Ba2MoO4 (001) (space group #139), t_film = 6.7 Å / LDA / density of states within about 0.2 eV of the Fermi level 0.548 states/eV per atom
BaIn2Ga (010) (space group #38), t_film = 12.6 Å / r²SCAN / density of states within about 0.2 eV of the Fermi level 0.419 states/eV per atom
BaCaZnS3 (space group #63), Cd-for-Zn substitution, site fraction 1/6 / HSE06 / substitution energy 0.60 eV
IrIn2O6 (001) (space group #136), t_film = 4.9 Å / r²SCAN+D3(BJ) / density of states within about 0.2 eV of the Fermi level 0.180 states/eV per atom / spin polarisation near the Fermi level 23.94 % / largest spin moment on one atom 1.173 μB
Ca4LaSe5 (space group I4/mmm), neutral Ca vacancy (site 2 of 2), 30-atom cell / r²SCAN / mean outward shift of the defect site's first shell of neighbours 0.090 Å / largest shift of a host atom 0.186 Å
CdZn6Se7 (space group #160) / r²SCAN / lattice constant a 4.044 Å / lattice constant c 69.81 Å
In4Ga2P3As3 (space group #115), neutral antisite In on the Ga sublattice, 24 atoms per supercell, pure elements as reference / HSE06 (remark: doubtful: it includes the strain energy of another functional's geometry) / formation energy 0.21 eV
L12 TiPt3, Ir-for-Pt substitution, site fraction 1/24 / HSE06 / density of states within about 0.4 eV of the Fermi level 0.263 states/eV per atom